Computed values

IrAgIn4 [I4/mcm]
functional: r2SCAN meta-GGA
reflectivity (450 nm): 49 %
reflectivity (550 nm): 51 %
reflectivity (633 nm): 56 %
reflectivity (650 nm): 58 %

YNpAs$_{2}$ [P4/mmm, #123]
functional: r2SCAN meta-GGA
reflectivity (450 nm): 34 %
reflectivity (550 nm): 33 %
reflectivity (633 nm): 33 %
reflectivity (650 nm): 33 %